With hybrid DFT (HSE06), we obtain for an In atom (bonded to 1 H at 1.76 Å, 1 O at 2.24 Å and 2 As at 2.57 to 2.63 Å; 1.0 Å into the InAs from the interface) in a stack of HfO₂ on InAs(001) with In termination (remark: one small model of the interface) a ground-state intrinsic atomic orbital charge q_IAO of In of 0.50 e.
Calculations on an In atom (bonded to 3 O at 2.06 to 2.35 Å and 2 P at 2.57 to 2.73 Å; 0.3 Å into the InP from the interface) in a stack of Al₂O₃ on InP(001) with In termination with hybrid DFT (HSE06) (remark: one small model of the interface) yield a ground-state intrinsic atomic orbital charge q_IAO of In of 0.93 e.
Calculations on an In atom (bonded to 6 O at 2.16 to 2.29 Å; 1.8 Å into the amorphous In3GaZn2O8 from the interface) in a stack of amorphous In₃GaZn₂O₈ capped with amorphous HfO₂ with hybrid DFT (HSE06) (remark: one small model of the interface) yield a ground-state intrinsic atomic orbital charge q_IAO of In of 1.17 e.
With hybrid DFT (HSE06), we obtain for an In atom (bonded to 6 O at 2.14 to 2.38 Å; 4.6 Å into the amorphous InGaZn4O7 from the interface) in a stack of amorphous InGaZn₄O₇ capped with amorphous HfO₂ (remark: one small model of the interface) a ground-state intrinsic atomic orbital charge q_IAO of In of 1.08 e.